NaPbTiBiO₆ [No. 216] / DFT-r2SCAN (remark: doubtful) / directionally averaged hole effective mass (harmonic mean): 1.618 m0
C₃H₂₀N₄S₁₀ [No. 42] / HSE06+D3(BJ) (remark: doubtful) / directionally averaged hole effective mass (harmonic mean): 4.656 m0
In₄SiS₄ [No. 9], +2% strain along the [010] axis, no transverse cell relaxation / DFT-PBEsol / directionally averaged hole effective mass (harmonic mean): 0.296 m0 / E_strain: 1.121 meV atom⁻¹ / σ_uniaxial (tensile > 0): 0.791 GPa
B₂SbAs [No. 8], +3% strain along the [100] axis, no transverse cell relaxation / WC / directionally averaged hole effective mass (harmonic mean): 0.271 m0 / E_strain: 10.98 meV atom⁻¹ / σ_uniaxial (tensile > 0): 7.109 GPa